Crystal; Space group; Method; Remark; Energy per atom referenced to the C2-ordered phase with 33% unlike pairs [meV atom⁻¹]
TeSe₅; P1; RPBE+D3; doubtful: it includes the strain energy of another functional's geometry; -5.941